{"formula": "AlN(0001) with 0.75 ML F (relative to top-layer Al)", "case": "top Al atom (originally bonded to 3 N and 3 F) carrying 1 C2H5 (the surface has 1 F fewer), A = 1.33 nm² per surface cell", "xc": "r2SCAN+rVV10", "remark": "the polar slab has an unscreened field", "atoms-in-molecules (AIM) Bader charge of Al [e]": 2.45, "total Bader charge on the ligands [e]": -0.73, "outward displacement Δz of the aluminum atom [Å]": -0.02, "smallest bond length linking the aluminum atom to the surface [Å]": 1.93, "number of unbroken bonds between the Al atom and the surface": 3}